Simulation summary

According to r2SCAN ΔSCF on r2SCAN+rVV10 geometries, a surface Si atom (bonded to 4 O, and to N of the adsorbate; 1.2 Å below the adsorbate-free surface's top heavy atom) beside intact adsorbed HfCp(NMe2)3 on amorphous SiO2 with 4.1 F per nm² (coverage 0.69 per nm²) (remark: its lab check passed, but had no case like this; one small patch, and a learned potential made the glass; the surface is metastable, as it has a lower form) has a binding energy Eb of the silicon 2p3/2 level with respect to the vacuum level of the surface without adsorbates (calibrated to one measured line) of 109.00 eV, a Si 2p3/2 core-level shift with respect to the substrate line of -0.51 eV, an initial-state contribution to the substrate-referenced silicon 2p3/2 binding-energy shift of -0.01 eV and a final-state (screening) contribution to the Si 2p3/2 binding energy shift from the substrate line of -0.50 eV.
According to r2SCAN ΔSCF on r2SCAN+rVV10 geometries, a surface Si atom (bonded to 3 N, and to C of the adsorbate; 0.2 Å below the adsorbate-free surface's top heavy atom; one of 2 alike) beside reacted MgCp2 (split into C5H5Mg (on N and Si) and C5H5 (on Si)) on pristine β-Si3N4(0001) (surface coverage 0.67 nm⁻²) (remark: its lab check passed, but had no case like this; the surface is metastable, as it has a lower form; other products may be lower) has a binding energy Eb of the silicon 2p3/2 level with respect to the vacuum level of the surface without adsorbates (calibrated to one measured line) of 106.69 eV, a Si 2p3/2 core-level shift with respect to the substrate line of -0.12 eV, an initial-state contribution to the substrate-referenced silicon 2p3/2 binding-energy shift of 0.00 eV and a final-state (screening) contribution to the Si 2p3/2 binding energy shift from the substrate line of -0.12 eV.
At the PBEsol ΔSCF on r2SCAN+rVV10 geometries level, a Si atom (in C4H13N2Si; bonded to H and 2 N, and to O of the surface) of reacted SiH(NMe2)3 (split into C4H13N2Si (on Hf and O) and C2H6N (on Hf)) on clean (001) face of HfO2 in the monoclinic phase (surface coverage 0.95 nm⁻²) (remark: its lab check passed, but had no case like this; the surface is metastable, as it has a lower form; other products may be lower) shows a binding energy Eb of the silicon 2p3/2 level with respect to the vacuum level of the surface without adsorbates (calibrated to one measured line) of 106.65 eV.
According to PBEsol ΔSCF on r2SCAN+rVV10 geometries, a surface Si atom (bonded to 4 Ti and 2 Si, and to Sn of the adsorbate; level with the adsorbate-free surface's top heavy atom) beside intact adsorbed Sn(NMe2)4 on pristine (001) facet of C54-type TiSi2 (surface coverage 0.64 nm⁻²) (remark: its lab check passed, but had no case like this; the thin slab distorts; the surface is metastable, as it has a lower form; partly dissociated, with a bond stretched by over 18%; at best metastable, as a reacted form is lower) has a Si 2p3/2 core-level binding energy relative to EF (calibrated against one experimental peak) of 99.34 eV and a Si 2p3/2 core-level shift with respect to the substrate line of 0.18 eV.
At the RPBE ΔSCF on r2SCAN+rVV10 geometries level, a Si atom (in H3NSi3; bonded to H and N, and to 2 Ta of the surface) of reacted trisilylamine (split into H3NSi3 (on Ta) and 6 × H (on Ta)) on bare (110)-oriented tantalum surface (surface coverage 0.81 nm⁻²) (remark: its lab check passed, but had no case like this; other products may be lower) shows a Si 2p3/2 core-level binding energy relative to EF (calibrated against one experimental peak) of 99.50 eV.
According to PBEsol ΔSCF on r2SCAN+rVV10 geometries, a Si atom (in H5Si2; bonded to 2 H and Si, and to O of the surface) of reacted Si2H6 (split into H5Si2 (on O) and H (on Ga)) on pristine β-Ga2O3(010) (surface coverage 0.73 nm⁻²) (remark: its lab check passed, but had no case like this; the surface is metastable, as it has a lower form; other products may be lower) has a binding energy Eb of the silicon 2p3/2 level with respect to the vacuum level of the surface without adsorbates (calibrated to one measured line) of 107.05 eV.
According to RPBE ΔSCF on r2SCAN+rVV10 geometries, a surface Si atom (bonded to 3 Co and 3 Si, and to I of the adsorbate; 0.1 Å below the adsorbate-free surface's top heavy atom; one of 2 alike) beside reacted SiI4 (split into I2Si (on Co and Si) and 2 × I (on Co and Si)) on CoSi2(111) (bare, Si-Co-Si termination) (surface coverage 0.91 nm⁻²) (remark: its lab check passed, but had no case like this; other products may be lower) has a Si 2p3/2 core-level binding energy relative to EF (calibrated against one experimental peak) of 99.42 eV and a Si 2p3/2 core-level shift with respect to the substrate line of -0.07 eV.
According to HSE06 ΔSCF on r2SCAN+rVV10 geometries, a surface Si atom (bonded to 2 Si and Ge, and to O of the adsorbate; 0.7 Å below the adsorbate-free surface's top heavy atom) beside intact adsorbed H2O on Si0.5Ge0.5(100)-p(2×2) (clean, asymmetric-dimer model) (surface coverage 0.82 nm⁻²) (remark: one random arrangement of the alloy) has a binding energy Eb of the silicon 2p3/2 level with respect to the vacuum level of the surface without adsorbates (calibrated to one measured line) of 105.13 eV and a Si 2p3/2 core-level shift with respect to the substrate line of 0.91 eV.
At the HSE06 ΔSCF on r2SCAN+rVV10 geometries level, a Si atom (bonded to 3 H, and to O of the surface) of intact adsorbed SiH4 on hydroxylated wz-ZnO(0001) (5.6 μ-OH nm⁻²) (surface coverage 0.92 nm⁻²) (remark: its lab check passed, but had no case like this; the slab has an unscreened polarization field; the slab's own field lowers the top's lines by roughly 0.2 eV against the substrate's; at best metastable, as a reacted form is lower; a bond of the surface opens) shows a binding energy Eb of the silicon 2p3/2 level with respect to the vacuum level of the surface without adsorbates (calibrated to one measured line) of 104.35 eV.
At the HSE06 ΔSCF on r2SCAN+rVV10 geometries level, a surface Si atom (bonded to H and 3 Si; 1.1 Å below the adsorbate-free surface's top heavy atom) beside reacted HCl (split into Cl (on Si) and H (on Si)) on bare 2×2 adatom–rest-atom reconstructed (111) face of Si (surface coverage 0.65 nm⁻²) (remark: the real surface's full reconstruction is left out; other products may be lower) shows a binding energy Eb of the silicon 2p3/2 level with respect to the vacuum level of the surface without adsorbates (calibrated to one measured line) of 104.32 eV and a Si 2p3/2 core-level shift with respect to the substrate line of 0.22 eV.
According to RPBE ΔSCF on r2SCAN+rVV10 geometries, a Si atom (in SiH; bonded to H, and to 3 Pt of the surface) of reacted SiH2I2 (split into SiH (on Pt), H (on Pt) and 2 × I (on Pt)) on bare (111)-oriented platinum surface (surface coverage 0.94 nm⁻²) (remark: its lab check passed, but had no case like this; other products may be lower) has a Si 2p3/2 core-level binding energy relative to EF (calibrated against one experimental peak) of 99.65 eV.
According to r2SCAN ΔSCF on r2SCAN+rVV10 geometries, a surface Si atom (bonded to O and 2 N, and to C of the adsorbate; 2.0 Å below the adsorbate-free surface's top heavy atom) beside reacted CF2 (inserted into a surface Si-N bond) on non-crystalline Si2N2O with 1.7 NH2, 3.4 OH and 3.4 NH terminations per nm² (surface coverage 0.85 nm⁻²) (remark: its lab check passed, but had no case like this; one small patch, and a learned potential made the glass; the surface is metastable, as it has a lower form; other products may be lower) has a binding energy Eb of the silicon 2p3/2 level with respect to the vacuum level of the surface without adsorbates (calibrated to one measured line) of 106.65 eV, a Si 2p3/2 core-level shift with respect to the substrate line of -0.01 eV, an initial-state contribution to the substrate-referenced silicon 2p3/2 binding-energy shift of -0.10 eV and a final-state (screening) contribution to the Si 2p3/2 binding energy shift from the substrate line of 0.09 eV.